Al(OMe)3 adsorbed on hydroxylated α-Al2O3(0001), with 15.3 bridging OH per nm², coverage 0.73 × 10¹⁴ cm⁻², molecular state
functional: r²SCAN+rVV10
deformation energy of the surface: 0.59 eV
deformation energy of the adsorbate: 1.05 eV
interaction energy of the deformed adsorbate and surface: -4.34 eV
nonlocal dispersion term of the adsorption energy: -0.46 eV

SF$_{6}$ + chlorinated monoclinic HfO$_{2}$($\bar{1}$11) system with 2.3 terminal and 6.9 bridging Cl per nm², coverage 0.76 × 10¹⁴ cm⁻², molecular state
functional: r²SCAN+rVV10
deformation energy of the surface: 0.00 eV
deformation energy of the adsorbate: 0.00 eV
interaction energy of the deformed adsorbate and surface: -0.27 eV
nonlocal dispersion term of the adsorption energy: -0.21 eV

atomic H adsorbed on Ge(110), with one H on each top Ge atom, 0.74/nm² coverage
functional: r²SCAN+rVV10
remark: at best metastable, as a reacted form is lower in r2SCAN+rVV10; a bond of the surface opens
deformation energy of the surface: 2.19 eV
interaction energy of the deformed adsorbate and surface: -3.21 eV
nonlocal dispersion term of the adsorption energy: 0.01 eV
zero-point energy change on adsorption: 0.20 eV
highest harmonic wavenumber of the adsorbate: 2075 cm-1

Mo(NMe2)4 adsorbed on bare θ-TaN(0001), ending in Ta, coverage 1.12 × 10¹⁴ cm⁻², molecular state
functional: r²SCAN+rVV10
remark: the program warned about an electronic state; partly dissociated, with a bond stretched by over 18%; the surface is metastable, as it has a lower form; at best metastable, as a reacted form is lower in r2SCAN+rVV10
deformation energy of the surface: 0.67 eV
deformation energy of the adsorbate: 5.86 eV
interaction energy of the deformed adsorbate and surface: -11.14 eV
nonlocal dispersion term of the adsorption energy: -1.53 eV

ClF$_{3}$/O-terminated TiN(111), the O filling every site of the would-be next N layer, coverage 1.08 × 10¹⁴ cm⁻², molecular state
functional: r²SCAN+rVV10
remark: an idealized termination; at best metastable, as a reacted form is lower in r2SCAN+rVV10
deformation energy of the surface: 0.02 eV
deformation energy of the adsorbate: 0.01 eV
interaction energy of the deformed adsorbate and surface: -0.40 eV
nonlocal dispersion term of the adsorption energy: -0.20 eV
zero-point energy change on adsorption: 0.01 eV
highest harmonic wavenumber of the adsorbate: 698 cm-1

iPrOH adsorbed on bare W(110), coverage 0.88 × 10¹⁴ cm⁻², molecular state
functional: r²SCAN+rVV10
deformation energy of the surface: 0.11 eV
deformation energy of the adsorbate: 0.07 eV
interaction energy of the deformed adsorbate and surface: -1.40 eV
nonlocal dispersion term of the adsorption energy: -0.35 eV

MeOH adsorbed on Si(111), with one H on each top Si atom, coverage 0.87 × 10¹⁴ cm⁻², molecular state
functional: r²SCAN+rVV10
deformation energy of the surface: 0.01 eV
deformation energy of the adsorbate: 0.00 eV
interaction energy of the deformed adsorbate and surface: -0.20 eV
nonlocal dispersion term of the adsorption energy: -0.12 eV
zero-point energy change on adsorption: 0.02 eV
highest harmonic wavenumber of the adsorbate: 3787 cm-1

EtOH adsorbed on fluorinated wurtzite ZnO(10-10), with 11.9 F per nm², coverage 0.75 × 10¹⁴ cm⁻², molecular state
functional: r²SCAN+rVV10
remark: the surface is metastable, as it has a lower form
deformation energy of the surface: 0.54 eV
deformation energy of the adsorbate: 0.08 eV
interaction energy of the deformed adsorbate and surface: -1.75 eV
nonlocal dispersion term of the adsorption energy: -0.25 eV